Calculated properties

hcp Lu by DFT (PBEsol) (remark: without LO-TO splitting) -> top zone-centre optical mode 127 cm⁻¹
AlB2-type TiB2 in P6/mmm, -2.4% uniaxial strain along [1-100] by r2SCAN meta-GGA (remark: without LO-TO splitting) -> top zone-centre optical mode 965 cm⁻¹